First-principles data

* hcp Ru asymmetric 64° GB (8 9̄ 1 12)/(3 2 5̄ 1̄8) with interstitial C, site no. 89 of 106 in order of increasing energy from a machine-learning potential, 0.8 solutes per nm²: RPBE (remark: not checked against measurements) segregation energy, E_seg = E(segregated) − E(most stable site in bulk Ru) 0.37 eV